When PdSe6Br2 [No. 2] is calculated with r2SCAN+rVV10, the second-order elastic constant C45 is -1.8 GPa, the second-order elastic constant C46 is -4.6 GPa and the second-order elastic constant C56 is 5.4 GPa.
We ran r2SCAN+rVV10 on CsPbBrCl2 [No. 127] and found that its second-order elastic constant C11 is 33.8 GPa, its second-order elastic constant C12 is 19.7 GPa, its second-order elastic constant C13 is 13.5 GPa, its second-order elastic constant C33 is 62.2 GPa, its second-order elastic constant C44 is 6.1 GPa and its second-order elastic constant C66 is 14.2 GPa.